{"formula": "HfZr2CN2", "sg": "I4/mmm", "case": "(110) surface, 6.9 Å film", "xc": "r²SCAN+D3(BJ)", "work function [eV]": 2.5}
{"formula": "Sc3Mo4", "sg": "I4/mmm", "case": "(001) surface, 12.6 Å film", "xc": "DFT-HSE06", "work function [eV]": 2.9}
{"formula": "Al5N2PSb2", "sg": "Imm2, no. 44", "xc": "DFT-r2SCAN", "volume [Å³/atom]": 17}
{"formula": "RhIr8(1 0 0) surface", "sg": "I4/mmm, no. 139", "case": "thickness t = 8.1 Å", "xc": "DFT-PBEsol", "density of states within about 0.2 eV of the Fermi level [states/eV per atom]": 1.151}
{"formula": "Mo2CrRuN4", "sg": "P3m1", "case": "(11-20) surface, 7.0 Å film", "xc": "DFT-HSE06", "remark": "doubtful: it includes the strain energy of another functional's geometry", "surface energy [J/m2]": 2.1}
{"formula": "Y6Si2SbTe3", "sg": "P-1", "case": "neutral Te vacancy (site 2 of 2), 36-atom cell, from the pure elements", "xc": "DFT (LDA)", "remark": "doubtful: it includes the strain energy of another functional's geometry", "formation energy [eV]": 4.4}
{"formula": "In3Y2", "sg": "Fdd2, no. 43", "case": "Ga_{In} (11-fold site), 1 out of 18", "xc": "DFT-r2SCAN", "lattice constant a [Å]": 10.77, "lattice constant b [Å]": 15.53, "lattice constant c [Å]": 6.196, "mean distance from the doped site to its 11 nearest neighbours [Å]": 3.206, "change in volume per atom [%]": -1.028}
{"formula": "Ga4Cu3IrSr2", "sg": "P-4m2, no. 115", "case": "V_{Cu}[0] (4-fold site), 30 atoms per supercell, pure elements as reference", "xc": "DFT-PBEsol", "formation energy [eV]": 0.7}